Calculated properties

Within LAK on r²SCAN geometries, a Ga atom (bonded to 4 O at 1.82 to 1.93 Å) in amorphous InGaZnO4 of low density (5.53 g/cm³) (defect-free, quenched sample 8) (remark: such values missed their lab check; a learned potential made the glass; the sign means little, as η is near 1) is found to have a ⁷¹Ga NMR quadrupolar coupling parameter C_Q of 22.5 MHz. Within HSE06 on r²SCAN geometries, a Ga atom (bonded to 4 O at 1.80 to 1.94 Å) in Ga$_{2}$O$_{3}$ in the amorphous state (defect-free, quenched sample 1) (remark: such values missed their lab check; a learned potential made the glass) is found to have a ⁷¹Ga NMR quadrupolar coupling parameter C_Q of -13.0 MHz.